DFT results

* cubic perovskite RbPdF₃, u change: 4.0: RPA coupling between nearest neighbours by the RPA (positive if antiferromagnetic) 41.65 meV
* perovskite KNiF₃ (Pm3̄m): RPA coupling between nearest neighbours by the RPA (positive if antiferromagnetic) 10.09 meV